Calculated properties

Compound, Space group, Case, Functional, Remark, Defect formation energy [eV]
hexagonal LaCoNi, P-6m2, "point defect Co(Ni)^0, supercell size: 24 atoms, reference: pure elements", DFT-HSE06, doubtful: it includes the strain energy of another functional's geometry, -4.9
NbTi2Si2C5, P3m1, "neutral Nb interstitial, 30-atom cell, from the pure elements", DFT-PBEsol, "doubtful: the cells may differ in a second way, such as a distortion that only some of them made, so their differences needn't come from the stated change", -2.3
orthorhombic Ba2Lu2O5, Ima2, "point defect V(O)^0 (site 3 of 3), supercell size: 36 atoms, reference: pure elements", DFT-PBEsol, -, 5.8
orthorhombic Ru2Co3NiAl6, Pmmm, "point defect C(i)^0, supercell size: 24 atoms, reference: pure elements", DFT-HSE06, doubtful: it includes the strain energy of another functional's geometry, 2.0
trigonal Y3SeS2, P-3m1, "point defect V(Y)^0 (next to 6 S), supercell size: 24 atoms, reference: pure elements", r2SCAN+SOC, doubtful: it includes the strain energy of another functional's geometry, 1.1
ZrTi2N3, P-3m1, "neutral Ti vacancy (site 3 of 3), 48-atom cell, from the pure elements", DFT-HSE06, doubtful: it includes the strain energy of another functional's geometry, 3.6
monoclinic PtPdSi, Cm, "point defect V(Pt)^0 (4-fold site), supercell size: 27 atoms, reference: pure elements", DFT-r2SCAN, doubtful: it includes the strain energy of another functional's geometry, 1.0
rhombohedral MgZr2N, R3m, "point defect O(i)^0, supercell size: 28 atoms, reference: pure elements", DFT-PBEsol, -, -4.8
orthorhombic YNbN2, Pnma, "point defect V(Nb)^0, supercell size: 32 atoms, reference: pure elements", PET-OMat-S (machine-learned potential), -, 3.4
tetragonal HfTiAl2, P4/mmm, "point defect Ti(Hf)^0, supercell size: 32 atoms, reference: pure elements", DFT-PBEsol, -, 0.0
rhombohedral SrB2MnO6, R-3, "point defect B(Mn)^0, supercell size: 40 atoms, reference: pure elements", DFT-HSE06, doubtful: it includes the strain energy of another functional's geometry, 2.7
rhombohedral InGa4P4As, R3m, "point defect As(Ga)^0 (site 4 of 4), supercell size: 30 atoms, reference: pure elements", r2SCAN+D4, -, 2.7
tetragonal La2PdNi3As4, P-4m2, "point defect As(Ni)^0 (4-fold site), supercell size: 30 atoms, reference: pure elements", DFT-HSE06, doubtful: it includes the strain energy of another functional's geometry, 1.0
tetragonal CaLa2Pt2, P4/mbm, "point defect V(La)^0, supercell size: 30 atoms, reference: pure elements", MACE-MPA-0 (machine-learned potential), -, 2.4
tetragonal NbRhPtPd, I-4m2, "point defect Rh(Nb)^0, supercell size: 32 atoms, reference: pure elements", DFT-r2SCAN, -, 2.2
trigonal InGaSe2, P3m1, "point defect V(Se)^0 (site 2 of 4), supercell size: 32 atoms, reference: pure elements", DFT (LDA), doubtful: it includes the strain energy of another functional's geometry, 2.2